Computed values

We ran hybrid DFT (HSE06) on a stack of amorphous Al2O3 between TaN(001) electrodes (interface 2) (remark: one small model of the interface; this method failed its lab check on electron barriers) and found that its Φ_B,p at the metal/oxide interface is 4.52 eV.